First-principles data

NbMo<sub>3</sub>Pd<sub>8</sub> (C2/m, monoclinic) / AM05 / formation energy: -0.22 eV per atom
Sc<sub>2</sub>ZnGeO<sub>6</sub> (R3, rhombohedral), +1.8% shear deformation between [11-20] and [1-100] / HSE06 / calculated smallest direct gap: 5.301 eV
Ga<sub>3</sub>P<sub>2</sub>As (P-4m2, tetragonal) / AM05 / calculated smallest direct gap: 1.301 eV
ordered Ta<sub>0.5</sub>Nb<sub>0.5</sub>Pd (P4/mmm, tetragonal) / PBEsol / lowest optical phonon at the zone centre (negative if imaginary): 101.6 cm⁻¹ / resistivity from phonons at 300 K (in the basal plane): 15.14 μΩ cm / resistivity from phonons at 300 K (along c): 12.13 μΩ cm / electron-phonon coupling constant λ: 0.501 / electrons' mean free path at 300 K: 5.875 nm
ScAg<sub>2</sub>Ga (P4/mmm, tetragonal) / PBEsol / elastic constant C13: 76.62 GPa / elastic constant C33: 148.7 GPa / elastic constant C44: 13.90 GPa / Drude plasma energy (mean over directions): 4.813 eV / Drude plasma energy (in the basal plane): 5.303 eV / Drude plasma energy (along c): 3.639 eV
Ca2Na2SeTeF2 (P4mm) / r²SCAN+rVV10 / calculated smallest direct gap: 2.435 eV
Li<sub>2</sub>Ba<sub>2</sub>ZrS<sub>5</sub> (C2/m, monoclinic) / TASK / hole mass (harmonic mean over directions): 0.790 m_e
La<sub>3</sub>Zn<sub>2</sub>Sn (P4/mmm, tetragonal) / SCAN (remark: doubtful: it includes the strain energy of another functional's geometry) / formation energy: -0.51 eV per atom
CdEr<sub>3</sub>N (Pm-3m, cubic) / MACE-MPA-0 (machine-learned potential) / lowest optical phonon at the zone centre (negative if imaginary): 76.14 cm⁻¹
Ni<sub>9</sub>Ga<sub>2</sub>Ge (P-3m1, trigonal) / HSE06 / magnetic moment: 0.34 μB per atom
Ba<sub>2</sub>TiMnO<sub>6</sub> (Fm-3m, cubic), with the lattice vectors of Ba<sub>2</sub>ZrMnO<sub>6</sub> / PBEsol / lowest optical phonon at the zone centre (negative if imaginary): -261.2 cm⁻¹
zinc blende Si<sub>0.5</sub>Ge<sub>0.5</sub>, uniaxial [110] strain of +0.75% / r2SCAN / volume: 21.4 Å³ per atom
TiCo2Ni (P4/mmm) / PBEsol+DMFT / calculated band gap: 0.00 eV
Au<sub>4</sub>BC (P4/mmm, tetragonal) / HSE06 (remark: without LO-TO splitting) / highest zone-center phonon: 235 cm⁻¹
Be<sub>2</sub>AgGaSe<sub>4</sub> (I-42m, tetragonal) / PBEsol / hole mass (harmonic mean over directions): 0.313 m_e / shear modulus (Hill average): 31.19 GPa / Young's modulus (Hill average): 81.46 GPa / elastic constant C11: 96.98 GPa / elastic constant C12: 53.96 GPa
TlCdFBr<sub>2</sub> (P2<sub>1</sub>/m, monoclinic) / rVV10 / electron effective mass: 0.55 electron masses
Al<sub>5</sub>N<sub>4</sub>As (I-4m2, tetragonal) / PET-OMat-S (machine-learned potential) / bulk modulus: 150 GPa
Ba3Lu2O6 (I4/mmm) / MACE-MPA-0 (machine-learned potential) / bulk modulus: 86 GPa
ZnI2 (P-3m1) / BEEF-vdW (remark: without LO-TO splitting) / highest zone-center phonon: 147 cm⁻¹
Al2InGaAsSb3 (Amm2) / PBEsol / volume: 28.7 Å³ per atom
Mg<sub>3</sub>BeS<sub>2</sub>Se<sub>2</sub> (R3m, rhombohedral) / LDA / static dielectric constant: 8.3
Cu<sub>2</sub>Al (Cmcm, orthorhombic) / r2SCAN / phonon-limited resistivity at 300 K: 4.7 μΩ cm
NaLiTiTeO<sub>6</sub> (R3, rhombohedral) / PBEsol (remark: doubtful) / electron effective mass: 0.89 electron masses
Ga<sub>2</sub>PN (P4/mmm, tetragonal) / LDA / volume: 13.1 Å³ per atom
Ba2SrZn3O6 (C2) / SCAN+rVV10 / volume: 16.0 Å³ per atom
SrMgSb (I4/mmm, tetragonal), at p = 2 GPa / r2SCAN (remark: without LO-TO splitting) / highest zone-center phonon: 240 cm⁻¹
ordered In<sub>0.75</sub>Ga<sub>0.25</sub>Bi (P-43m, cubic) / PET-MAD-S 1.6 (machine-learned potential) / formation energy: -0.07 eV per atom
PtSSe (C2/m, monoclinic), biaxial ε<sub>∥</sub> = +2.4%, (100) plane / DD-RSH-CAM / calculated band gap: 0.93 eV
ZnSnSb2 (I-42d), +1.2% biaxial strain in the (001) plane / PET-OMAD-S (machine-learned potential) / energy relative to the unstrained cell: 1.576 meV/atom / mean in-plane stress, positive in tension: 0.671 GPa
HfZr<sub>2</sub>Ru<sub>3</sub>Fe<sub>3</sub>Si<sub>3</sub> (Imm2, orthorhombic) / PBEsol (remark: doubtful: the gap is so narrow that the bands may be inverted) / electron effective mass: 0.43 electron masses
Sc3Ni2Zn (P4/mmm), on the lattice of Sc3Pd2Zn / HSE06 / density of states within about 0.2 eV of the Fermi level: 0.470 states/eV per atom
Mn3Pb (Fm-3m), on the lattice of Mn3Ge / vdW-DF-cx (remark: doubtful) / density of states within about 0.2 eV of the Fermi level: 0.762 states/eV per atom / mean Fermi velocity: 1.904 10⁵ m/s / spin polarisation near the Fermi level: 87.19 % / largest spin moment on one atom: 2.816 μB